DFT results

[RPBE at r2SCAN's lattice] C [Fd-3m], Mg on C's site next to interstitial H, charge +1, Cs but nearly C3v symmetry, local vibrational mode: the only one, mainly a stretch of C-H (remark: rough, as the stretch pulls hard on its neighbours): harmonic wavenumber = 4096 cm-1
[rev-vdW-DF2] Ti(N(CH3)2)2Cl2* + AlH3* → Ti(N(CH3)2)2Cl* + AlH3Cl* on the Al-terminated Al3Ti(110) surface (remark: this method missed its lab check): activation barrier from the separately adsorbed reactants = 0.71 eV
[r2SCAN-D4//ωB97X-D3(BJ)] gas-phase ion-pair formation e⁻ + SnMe3(OAc) → SnMe2(OAc)⁺ + CH3⁻ + e⁻ (remark: not checked against measurements): thermochemical threshold energy at 0 K = 8.72 eV
[PBEsol + Boltzmann transport with a constant mean free path] scandium monogermanide (ScGe) [Cmcm, No. 63], structure optimized with r2SCAN, axes chosen so that b > a > c (remark: the same calculation in r2SCAN missed its lab check; so anisotropic that a polycrystal's value can lie far from the mean): ordinary weak-field Hall coefficient at 295 K (negative if electron-like) (field along a) = -0.651 ×10⁻¹⁰ m³/C, ordinary weak-field Hall coefficient at 295 K (negative if electron-like) (field along b) = 1.63 ×10⁻¹⁰ m³/C, ordinary weak-field Hall coefficient at 295 K (negative if electron-like) (field along c) = 7.72 ×10⁻¹⁰ m³/C, ordinary weak-field Hall coefficient at 295 K (negative if electron-like) (averaged over directions) = 2.90 ×10⁻¹⁰ m³/C
[DD-PBE0 on HSE06 geometries] indium monophosphide (InP), V_In, charge -1, spin 1, about C2v symmetry, nucleus: P with 3 In at 2.52 to 2.53 Å, 3.99 Å from the atom with the most spin, mean of 2 alike (remark: a lower, rearranged state exists; the ground state is unsure): net spin on the atom (in its Voronoi cell) = 0.064 electrons
[r2SCAN+rVV10] Hf in place of Al at the 180° domain wall on (10-10) in wurtzite AlN, the zigzag inversion boundary IDB*, at -2% biaxial strain across the polar axis, charge +1, one defect per 92 Å² of wall: shortest bond of Hf (at its best place at the wall) = 2.00 Å, Bader charge of Hf (at its best place at the wall) = 2.32 e, shortest bond of Hf (in its preferred domain) = 2.00 Å, Bader charge of Hf (in its preferred domain) = 2.32 e
[transition-state theory on optB88-vdW//r2SCAN+rVV10] amorphous HfO2 with 6.7 OH/nm², reaction [C4H9S]* + HfCp2Me2 → Me* + [C4H9S]Hf(C5H5)2Me (HfCp2Me2 = bis(cyclopentadienyl)dimethylhafnium) at a full inhibitor layer of butanethiol (bound by BuSH + OH* → C4H9S* + H2O; 3.3 per nm²), less one molecule per cell,, in-plane cell area 1.19 nm², pressure of the gas 10 Pa (remark: not checked against measurements; an unconfirmed saddle; one patch of a glass that a learned potential made; with estimated vibrations): log10 of the rate constant of the reaction from the adsorbed state in s⁻¹ (250 °C) = -0.7
[r2SCAN meta-GGA] amorphous InGaZnO4, O atom (bonded to 1 In, 1 Ga and 2 Zn; 2.86 Å from the defect) at an O vacancy holding two H (charge 0; as two H on metals; the missing O was bonded to 3 In and 1 Zn; nearest metals In at 2.1 Å, In at 2.3 Å, Zn at 2.3 Å, In at 2.4 Å and Zn at 2.9 Å) (remark: such values missed their lab check; a learned potential made the glass; includes a lasting rearrangement of the glass): quadrupole coupling C_Q of ¹⁷O = 3.85 MHz, field-gradient asymmetry η = 0.16
[ωB97X-D3(BJ)] transition state of the gas-phase ligand exchange IrCp(CO)2 + AlCl3 → IrCl(CO)2 + AlCpCl2, singlet PES, step 2/2: Al-C distance (bond that the reaction forms) = 1.99 Å, Al-C Mayer bond order (bond that the reaction forms) = 1.12
[r2SCAN+rVV10] chlorinated α-Al2O3(0001) surface with 5.1 terminal Cl/nm² and 5.1 bridging OH/nm², etch step *AlCl + *O + HF(g) + H2O(g) → *AlCl-F + *O-H + H2O(g) (HF splitting its H-F bond over AlCl and O, with H2O as the proton's relay), 1.37 nm² supercell: zero-point correction to the co-adsorption energy of both molecules before reaction = 0.19 eV, zero-point correction to the reaction energy (from the separated reactants to the separated products) = 0.12 eV
[transition-state theory on r2SCAN+rVV10] bare W(110) slab, reaction MoF6 → MoF5* + F* at a full inhibitor layer of pyridine (bound by pyridine → C5H4N* + ½ H2; 4.7 per nm²), in-plane cell area 1.48 nm², pressure of the gas 10 Pa (remark: not checked against measurements; each molecule is taken to wait as the bound ion; from a constrained structure, not a true saddle; other bonds change too; the adsorbed precursor is ionized, so this holds only at about one per cell; the inhibitors move aside, over an unknown barrier; the top may be a constrained point on the way into the layer; with estimated vibrations): Arrhenius activation energy of the reaction from the adsorbed state (400 °C) = 1.43 eV, log10 of the prefactor of the reaction from the adsorbed state in s⁻¹ (400 °C) = 12.2, log10 of the rate constant of the reaction from the adsorbed state in s⁻¹ (400 °C) = 1.5, log10 of the forward rate per site in s⁻¹, ignoring the reverse reaction (400 °C) = 1.5
[optB88-vdW//rev-vdW-DF2] Ni(PF3)4(g) + 6 SiH2I2(g) → NiSi2(s) + 4 SiHI3(g) + 4 PF3(g) + 4 H2(g) (remark: this method missed its lab check, putting depositions too far uphill): electronic reaction energy = 0.71 eV, reaction free energy with each gas at 1 bar (200 °C) = -2.60 eV, reaction free energy with each gas at 1 bar (300 °C) = -3.21 eV, reaction free energy with each gas at 1 bar (400 °C) = -3.82 eV
[LAK on r2SCAN geometries] amorphous indium gallium zinc oxide with an atomic ratio of In:Ga:Zn = 1:1:4, Zn atom (neighbours O at 1.92, 1.95, 1.99 and 2.12 Å; nearest metal Ga at 2.87 Å; 2.28 Å from the defect) at an O vacancy holding one H (charge 0; as H on metal; the missing O was bonded to 4 Zn; nearest metals Zn at 1.5 Å, Zn at 2.3 Å, Zn at 2.9 Å, Zn at 3.1 Å and Zn at 3.2 Å) (remark: a learned potential made the glass; it may ionize in a larger cell; this form is never the stable one in HSE06): net s spin on the atom (in its PAW sphere) = 0.002 electrons, net p spin on the atom (in its PAW sphere) = 0.003 electrons, net d spin on the atom (in its PAW sphere) = 0.008 electrons
[RPBE//r2SCAN+rVV10] bare Ru(0001), reaction NMe3 → C3H8N* + H* (by C-H scission; NMe3 = trimethylamine), 1.01 nm² cell (remark: not checked against measurements): reaction energy (from the separated reactants to the adsorbed products, with the surface annealed) = -0.16 eV
[r2SCAN+rVV10] FE HfO2(111) (Pca2_1) between (111)-oriented rhodium plates with no voltage across them, 6 cation layers thick, fcc Rh strained to match the film, abrupt interfaces, single domain, polarization referenced to cubic fluorite (remark: not checked against measurements): lower principal strain of the electrode to fit the film (positive if tensile) = 0.0 %, higher principal strain of the electrode to fit the film (positive if tensile) = 2.7 %
[r2SCAN meta-GGA] amorphous indium gallium zinc oxide with an atomic ratio of In:Ga:Zn = 4:2:3, O atom (bonded to 1 In and 3 Zn; 3.90 Å from the defect) at an O vacancy (charge +2; the missing O was bonded to 3 In and 1 Ga; nearest metals In at 2.0 Å, In at 2.4 Å, In at 2.7 Å, Ga at 2.9 Å and In at 3.2 Å) (remark: not checked against measurements; a learned potential made the glass; without the cell's charged background, about 0.2 eV higher per unit of positive charge; with the core hole its sign may differ): initial-state O 1s binding-energy shift (relative to its element's mean in the defect-free film) = 0.17 eV, initial-state O 1s binding-energy shift (relative to the same atom without the defect) = 0.11 eV
[ωB97M-V//ωB97X-D3(BJ)] the gas-phase dissociation GaH2(PH3)⁺ → GaH2⁺ + PH3 (remark: not checked against measurements): dissociation energy at 0 K = 1.47 eV
[LAK + Boltzmann transport with a constant mean free path] Sn4P3 [R-3m], r2SCAN structure (remark: not checked against measurements): transverse orbital magnetoresistance Δρ/ρ (averaged over three axes, with field times mean free path at 100 T nm) = 4.2 %, transverse orbital magnetoresistance Δρ/ρ (averaged over three axes, with field times mean free path at 1000 T nm) = 78 %, longitudinal orbital magnetoresistance Δρ/ρ (averaged over three axes, with field times mean free path at 100 T nm) = 1.9 %, longitudinal orbital magnetoresistance Δρ/ρ (averaged over three axes, with field times mean free path at 1000 T nm) = 39 %
[r2SCAN meta-GGA] amorphous Ga-Zn-O with Ga:Zn = 2:1, Zn atom (bonded to 4 O; 3.37 Å from the defect) at an O vacancy (charge +2; the missing O was bonded to 3 Ga; nearest metals Ga at 2.2 Å, Ga at 2.2 Å, Ga at 2.8 Å, Ga at 3.3 Å and Zn at 3.4 Å) (remark: such values missed their lab check; a learned potential made the glass; includes a lasting rearrangement of the glass): quadrupole coupling C_Q of ⁶⁷Zn = -14.5 MHz, field-gradient asymmetry η = 0.45
[PBEsol ΔSCF on r2SCAN+rVV10 geometries] Mo(110), with half a layer of O in threefold hollows (2×1), Mo atom (bonded to 5 Cl) of intact adsorbed MoCl5, coverage 0.89 per nm² (remark: its lab check passed, but had no case like this; partly dissociated, with a bond stretched by over 18%; at best metastable, as a reacted form is lower; about the mean of a spin-split line; less sure for a transition metal in a compound): core-level Mo 3d5/2 binding energy (from the Fermi level, calibrated to one measured line) = 228.96 eV, core-level Mo 3d5/2 binding-energy shift (relative to the substrate's own line) = 1.07 eV
[scalar-relativistic r2SCAN] isolated He⁰–Cu⁰ atom pair, for the lowest-energy unrestricted determinant found: net number of unpaired spins (0.05 Å apart) = 1, net number of unpaired spins (0.07 Å apart) = 1, net number of unpaired spins (0.1 Å apart) = 1, net number of unpaired spins (0.125 Å apart) = 1, net number of unpaired spins (0.15 Å apart) = 1, net number of unpaired spins (0.2 Å apart) = 1
[ωB97M-V//ωB97X-D3(BJ)] gas-phase fragmentation of NH2F⁺ to H⁺ and neutral NHF (remark: not checked against measurements): dissociation energy at 0 K = 6.93 eV
[r2SCAN meta-GGA] additional aluminum atom in the amorphous W50Si20N30 matrix, atom relaxed after insertion at the largest voids, unweighted mean over sites (remark: a learned potential made the glass): Bader charge of Al (at rest) = 2.27 e, Bader volume of Al (at rest) = 4.4 Å³, magnetic moment of Al (at rest) = 0.0 μB, distance from Al to its nearest atom (at rest) = 1.92 Å
[rev-vdW-DF2//r2SCAN+rVV10] 4H-SiC(0001), with one H on each top Si atom, after adsorbing 3.1 HF per nm², removal of one surface atom as SiF(g), 0.98 nm² cell (remark: not checked against measurements; a rebuilt layer, which a real surface needn't reach; an upper bound; on the hexagonally stacked one of this polytype's two terraces): removal energy (at the easiest site found, with any ligands taken from the surface) = 8.58 eV